(2×1)-reconstructed Si(100) surface with each dimer atom capped by a single I, etch step (*Si)2(*SiI)SiI + NH3(g) → (*Si)2(*SiI)Si(NH2) + HI(g) (NH3 replacing I), periodic slab with a lateral area of 1.18 nm² / rev-vdW-DF2//r²SCAN+rVV10 (remark: r2SCAN+rVV10 missed its lab check on barriers; a higher saddle may lie on the way; includes the strain of a crowded layer) / activation barrier (from the adsorbed state): 0.65 eV / transition-state energy (relative to the separated reactants): 0.49 eV / reverse barrier (from an intermediate): 0.76 eV
low-cristobalite SiO2(101) carrying 4.9 single (Q³) SiOH groups per 100 Å², reaction O-H* + O-Ta(NMe2)4* → (O)2Ta(NMe2)3* + HNMe2 (later ligand exchange; following O-H* + Ta(NMe2)5 → O-Ta(NMe2)4* + HNMe2; the grafted Ta is bonded to one O of the surface), periodic cell with a 1.63 nm² cross section / r²SCAN+rVV10 (remark: this method missed its lab check on barriers) / activation barrier (from an intermediate): 0.31 eV / reverse barrier (from the adsorbed products): 1.05 eV / overall barrier (largest rise from any state to a later one, desorption included): 0.55 eV
adsorbate-free amorphous InGaZnO4, etch step (*Br)(*OH)GaBr2 → the surface without it + GaBr3(g) (GaBr3 leaving; once the site has reacted with 3 HBr), fourfold-coordinated Ga, initially 1.93 Å from O and 2.28/2.28/2.39 Å from its Br neighbors, 1.93 Å bond dissociates, 1.16 nm² simulation cell / r²SCAN+rVV10 (remark: not checked against measurements; it's only for a move to another site; one patch of a glass that a learned potential made; the saddle may be that of another motion) / activation barrier: 1.62 eV / reverse barrier (from the adsorbed products): 1.56 eV / overall barrier (largest rise from any state to a later one, desorption included): 2.33 eV
3C-SiC(001)-2×1 with the rest of the surface covered by H, reaction H(g) + NH2* → NH* + H2(g) (abstraction by a radical) at a surface Si atom, with an H-terminated Si neighbour, 1.52 nm² supercell / r²SCAN+rVV10 (remark: this method missed its lab check on barriers; an electron probably moves on adsorption; the surface has already gained unpaired spins) / activation barrier (from the adsorbed state): 1.09 eV
β-Si3N4(0001) with respective NH2 and NH surface densities of 6.0 and 6.0 nm⁻², reaction N-H* + TiCp(NMe2)3 → N-Ti(C5H5)(NMe2)2* + HNMe2 (first ligand exchange), periodic cell with a 1.50 nm² cross section / RPBE//r²SCAN+rVV10 (remark: r2SCAN+rVV10 missed its lab check on barriers) / activation barrier (from the adsorbed state): 2.19 eV / transition-state energy (relative to the separated reactants): 2.75 eV / reverse barrier (from the adsorbed products): -0.24 eV
pristine β-Mo2N(001), etch step *NH + HF(g) → F (on 1 Mo) + *NH-H (HF splitting its H-F bond; once the site has reacted with 1 HF), lateral cell area of 1.44 nm² / RPBE//r²SCAN+rVV10 (remark: not checked against measurements; a higher saddle may lie on the way; its electronic state is in doubt; r2SCAN+rVV10's magnetism here may be an artefact; the saddle covers only a later part of the step; the surface is metastable, as it has a lower form) / activation barrier (from the adsorbed state): 0.65 eV / transition-state energy (relative to the separated reactants): 0.30 eV
(2×1)-reconstructed Ge(100) surface with each dimer atom capped by a single H, etch step (*Ge)2(*GeH)Ge• + NF3(g) → (*Ge)2(*GeH)GeF + NF2(g) (the dangling bond taking F from NF3), periodic slab with a lateral area of 1.28 nm² / rev-vdW-DF2//r²SCAN+rVV10 (remark: r2SCAN+rVV10 missed its lab check on barriers; semilocal DFT tends to lower or remove radicals' barriers) / activation barrier (from the adsorbed state): 0.06 eV / transition-state energy (relative to the separated reactants): -0.08 eV / reverse barrier (from the adsorbed products): 2.09 eV / overall barrier (largest rise from any state to a later one, desorption included): 0.13 eV
W(110) with 0.9 Cl/nm² on the terrace, etch step *WCl2 + *Cl → WCl3(g) (the W is an adatom, and takes Cl from the terrace), lateral cell area of 1.13 nm² / r²SCAN+rVV10 (remark: not checked against measurements; a higher saddle may lie on the way) / activation barrier: 1.43 eV / reverse barrier (from the adsorbed products): 0.43 eV